CaZr4O9 (space group C2/m), electrons by HSE06 + spin-orbit coupling -> (PF/τ)_max (300 K) 4.5 ×10¹⁰ W/(m K² s), (PF/τ)_max (600 K) 9.1 ×10¹⁰ W/(m K² s), (PF/τ)_max (900 K) 13 ×10¹⁰ W/(m K² s)